Calculated properties

At the PBEsol + Boltzmann transport with a constant mean free path level, Hf<sub>2</sub>Co (Fd-3m) (r2SCAN-optimized geometry) (remark: not checked against measurements) shows an orbital contribution to the transverse MR ratio (3-axis avg., B·λ = 100 T·nm) of 2.3 %, an orbital contribution to the transverse MR ratio (3-axis avg., B·λ = 1000 T·nm) of 51 %, an orbital LMR at B × MFP = 100 T nm (mean of three axes) of 0.43 % and an orbital LMR at B × MFP = 1000 T nm (mean of three axes) of 5.1 %.

According to LDA on r²SCAN+rVV10 geometries, a vacuum-separated Hf<sub>0.5</sub>Zr<sub>0.5</sub>O<sub>2</sub> (100) slab containing 6 cation layers and constructed from the monoclinic structure (space group P21/c) (alternating Hf and Zr planes, 1 O per surface per 27 Å² cell replaced by 2 Cl each) (remark: not checked against measurements) has a specific surface energy (mean of both faces, relative to the crystal and free HCl and H2O at 0 K) of 0.98 J m-2, a ΔE vs. bulk m-phase (P21/c) and free HCl and H<sub>2</sub>O at 0 K of 279.0 meV per cation, an E<sub>sub</sub> per substitution of 2 Cl for one O on the pristine slab, using HCl and producing H<sub>2</sub>O (negative when energetically favoured) of -1.610 eV and a size of the vacuum-level shift from one face to the other of 0.00 eV.

According to PBEsol, the band of the Ge-H stretch of GeH bonded to two Ge and Si (one mode per cell) at the reacting site before the step Si-H* + Hf(NMe2)4 → Si-Hf(NMe2)3* + HNMe2 on H-terminated Si<sub>0.5</sub>Ge<sub>0.5</sub>(100)-(2×1) (one H per dimer atom) (lateral cell size 1.2 nm²) (remark: one random arrangement of the alloy) has a harmonic vibrational frequency of 2002 cm⁻¹.

At the r²SCAN+rVV10 level, a gain peak (mostly the Si-H stretch of SiH3 bonded to O) in the infrared difference spectrum (after less before, reacting groups only, field normal to the surface, 20 cm-1 line width) of the step Hf-O-H* + SiH3(NiPr2) → Hf-O-SiH3* + HNiPr2 (earlier: HfCl4 binds at O-H and loses Cl as HCl, then H2O replaces the grafted group's Cl with OH, releasing HCl (three times)) on SiO<sub>2</sub>(101) (α-cristobalite, 4.9 single silanols/nm²) (lateral cell size 1.6 nm²) (remark: not checked against measurements; the product may have lower forms) shows an IR intensity increase ΔI per cell, as one line of the same peak height of 100 km/mol.